{"formula": "Au7Cu", "sg": "Fmmm", "xc": "PET-OMat-S (machine-learned potential)", "wavenumber of the lowest-lying optical phonon at the Brillouin zone centre (negative if imaginary) [cm^-1]": 30.11}
{"formula": "Au2Cu3NiBi2", "sg": "Amm2", "xc": "MACE-MPA-0 (machine-learned potential)", "wavenumber of the lowest-lying optical phonon at the Brillouin zone centre (negative if imaginary) [cm^-1]": 22.35}
{"formula": "Mn5Ge", "sg": "R32", "xc": "r2SCAN meta-GGA", "remark": "not the ground state; doubtful", "wavenumber of the lowest-lying optical phonon at the Brillouin zone centre (negative if imaginary) [cm^-1]": 121.1}
{"formula": "UReB3", "sg": "P63/mmc", "case": "+2.4% biaxial strain in the (0001) plane", "xc": "SevenNet-l3i5 (machine-learned potential)", "wavenumber of the lowest-lying optical phonon at the Brillouin zone centre (negative if imaginary) [cm^-1]": 93.23}
{"formula": "Ca2LaInSi", "sg": "I4mm", "xc": "PET-MAD-S 1.6 (machine-learned potential)", "wavenumber of the lowest-lying optical phonon at the Brillouin zone centre (negative if imaginary) [cm^-1]": 75.90}
{"formula": "Cs2RhCl2Br4", "sg": "I4/mmm", "xc": "SevenNet-0 (machine-learned potential)", "wavenumber of the lowest-lying optical phonon at the Brillouin zone centre (negative if imaginary) [cm^-1]": 18.96}
{"formula": "RbKGeF6", "sg": "P312", "xc": "r2SCAN meta-GGA", "wavenumber of the lowest-lying optical phonon at the Brillouin zone centre (negative if imaginary) [cm^-1]": -51.55}
{"formula": "KSc2I6", "sg": "P-31m", "xc": "PET-OMat-S (machine-learned potential)", "wavenumber of the lowest-lying optical phonon at the Brillouin zone centre (negative if imaginary) [cm^-1]": 34.02}
{"formula": "NbNiGe", "sg": "P4/nmm", "xc": "MACE-MPA-0 (machine-learned potential)", "wavenumber of the lowest-lying optical phonon at the Brillouin zone centre (negative if imaginary) [cm^-1]": 90.70}
{"formula": "Sc2Rh6B", "sg": "Fm-3m", "xc": "PET-MAD-S 1.6 (machine-learned potential)", "wavenumber of the lowest-lying optical phonon at the Brillouin zone centre (negative if imaginary) [cm^-1]": 105.4}
{"formula": "ZrCoNi", "sg": "Cmcm", "xc": "HSE06 hybrid DFT", "wavenumber of the lowest-lying optical phonon at the Brillouin zone centre (negative if imaginary) [cm^-1]": 113.9}
{"formula": "Ta4Au", "sg": "Fmmm", "xc": "EAM (force field)", "remark": "doubtful: it relaxed to a cell whose proportions differ from the given one's by over 8%", "wavenumber of the lowest-lying optical phonon at the Brillouin zone centre (negative if imaginary) [cm^-1]": 29.82}
{"formula": "TaTi5Co2", "sg": "P-4m2", "xc": "EAM (force field)", "wavenumber of the lowest-lying optical phonon at the Brillouin zone centre (negative if imaginary) [cm^-1]": 58.54}
{"formula": "Ga4Al3P6As", "sg": "R3m", "xc": "PET-OMat-S (machine-learned potential)", "wavenumber of the lowest-lying optical phonon at the Brillouin zone centre (negative if imaginary) [cm^-1]": 44.79}
{"formula": "Co3AlCu3", "sg": "Imm2", "xc": "PET-OMat-S (machine-learned potential)", "wavenumber of the lowest-lying optical phonon at the Brillouin zone centre (negative if imaginary) [cm^-1]": 72.76}
{"formula": "VMoFe", "sg": "P4/nmm", "xc": "MACE-MPA-0 (machine-learned potential)", "wavenumber of the lowest-lying optical phonon at the Brillouin zone centre (negative if imaginary) [cm^-1]": 116.8}
{"formula": "V2AlN", "sg": "P6_3/mmc", "xc": "DFT (PBEsol)", "wavenumber of the lowest-lying optical phonon at the Brillouin zone centre (negative if imaginary) [cm^-1]": 105.1}
{"formula": "LaAuIn5", "sg": "P4/mmm", "xc": "SevenNet-0 (machine-learned potential)", "wavenumber of the lowest-lying optical phonon at the Brillouin zone centre (negative if imaginary) [cm^-1]": 29.47}
{"formula": "TlRhSe2", "sg": "R-3m", "xc": "PET-OMat-S (machine-learned potential)", "wavenumber of the lowest-lying optical phonon at the Brillouin zone centre (negative if imaginary) [cm^-1]": 28.29}
{"formula": "Mn3Pt5", "sg": "P4/mmm", "xc": "PET-OMat-S (machine-learned potential)", "remark": "not the ground state", "wavenumber of the lowest-lying optical phonon at the Brillouin zone centre (negative if imaginary) [cm^-1]": 44.79}
{"formula": "Rb2MgZnF6", "sg": "Fm-3m", "xc": "DFT (PBEsol)", "wavenumber of the lowest-lying optical phonon at the Brillouin zone centre (negative if imaginary) [cm^-1]": 105.6}
{"formula": "VCo2Pb", "sg": "Fm-3m", "xc": "HSE12s", "remark": "doubtful", "wavenumber of the lowest-lying optical phonon at the Brillouin zone centre (negative if imaginary) [cm^-1]": 135.1}
{"formula": "GeSi5", "sg": "P-3m1", "case": "+1% uniaxial strain along [0001]", "xc": "Tersoff (force field)", "wavenumber of the lowest-lying optical phonon at the Brillouin zone centre (negative if imaginary) [cm^-1]": 64.66}
{"formula": "MnCu2Pt2Pd4", "sg": "Imm2", "xc": "PET-OMat-S (machine-learned potential)", "wavenumber of the lowest-lying optical phonon at the Brillouin zone centre (negative if imaginary) [cm^-1]": 83.89}